{"compound": "orthorhombic Ag2Au5In3Ni2", "space_group": "#44", "method": "PET-OMat-S (machine-learned potential)", "maximum phonon frequency at Γ (simulation cell) [cm⁻¹]": 199.2}
{"compound": "tetragonal ReKClF5", "space_group": "#107", "method": "SevenNet-0 (machine-learned potential)", "maximum phonon frequency at Γ (simulation cell) [cm⁻¹]": 592.7}